With r2SCAN, we obtain for zinc cyanamide (P63/mmc) a ρ_calc of 4.116 g/cm³, a mean NN distance of 1.465 Å, a unit-cell edge length a of 3.239 Å, a cell parameter along the c axis of 9.361 Å and an average of the 6 shortest interatomic distances from the Zn site of 2.176 Å.
Calculations on FeIr4AgGa2 (P4/mmm) with PBEsol yield a ρ_calc of 15.87 g/cm³, a mean NN distance of 2.605 Å, a unit-cell edge length a of 4.225 Å, a cell parameter along the c axis of 6.286 Å and an average of the 14 shortest interatomic distances from the Ir site of 2.808 Å.
With PBEsol, we obtain for NbMnPt4Al2 (P4/mmm) (remark: not the ground state) a ρ_calc of 13.80 g/cm³, a mean NN distance of 2.704 Å, a unit-cell edge length a of 3.961 Å, a cell parameter along the c axis of 7.528 Å and an average of the 12 shortest interatomic distances from the Nb site of 2.794 Å.
Calculations on Bi6Se4S2Te3 (P-1) with HSE06+D3 yield a ρ_calc of 7.339 g/cm³, a mean NN distance of 2.857 Å, a unit-cell edge length a of 7.262 Å, a unit-cell parameter b of 7.259 Å and a cell parameter along the c axis of 10.29 Å.